{"compound": "ordered Ga0.125Al0.875N", "space_group": "No. 8", "system": "Ti_i center, ordered phase of the alloy", "method": "r2SCAN", "remark": "this charge state isn't settled", "d_min(Ti–N), q = +1 [Å]": 2.09}